Simulation summary

[DFT-r2SCAN] AsP, Ge substitutional on As in a sheet, 25% Ge doping (remark: doubtful): net spin moment of the cell = 0.440 μB, largest spin moment on one atom = 0.099 μB
[r2SCAN-L] Zr2TiSnS8 (P2/m), As substituting for S (site 2 of 4), 1 in 16 (remark: doubtful: it includes the strain energy of another functional's geometry): substitution energy = 2.8 eV
[DFT-r2SCAN] Pd2Ni2AgIn5 (P3m1), neutral In vacancy (site 4 of 5), 30-atom cell: mean outward shift of the defect site's first shell of neighbours = -0.040 Å, largest shift of a host atom = 0.295 Å
[DFT-HSE06] hafnium tritelluride (P2_1/m), Ta substitutional on Hf, 1 in every 8 substituted (remark: doubtful: it includes the strain energy of another functional's geometry): substitution energy = 1.4 eV
[DFT-HSE06] Cu2GeSeTe2 (Imm2), (100) surface plane, 8.5 Å thick layer (remark: doubtful): density of states within about 0.2 eV of the Fermi level = 0.116 states/eV per atom
[r2SCAN+rVV10] K2SrCr2O8 (R-3m), neutral Sr vacancy, 52-atom cell: net spin moment of the cell = 2 μB, largest spin moment on one atom = 0.147 μB
[DFT (LDA)] Cu4Ag3 (R-3m): density of states within about 0.4 eV of the Fermi level = 0.289 states/eV per atom
[DFT-HSE06] Ga2Nb2Hf (P4/mbm), (100) surface plane, 10.5 Å thick layer (remark: doubtful: it includes the strain energy of another functional's geometry): surface energy = 2.7 J/m²
[DFT-r2SCAN] Al7Ag2Y2Sr (R-3m): density of states within about 0.4 eV of the Fermi level = 0.369 states/eV per atom
[SG4] Sn2La2Sr (P4/mbm), (100) surface plane, 4.5 Å thick layer: density of states within about 0.2 eV of the Fermi level = 1.139 states/eV per atom
[DFT-r2SCAN] AlIn2P2As (P3m1), neutral Al antisite on the In site (site 3 of 4), 48-atom supercell, referenced to the pure elements: defect formation energy = -0.7 eV
[DFT-PBEsol] Hg3CdSe2S2 (Cmm2): energy of mixing from CdHg3Se4 and CdHg3S4 in the P-43m structure = 4.941 meV/atom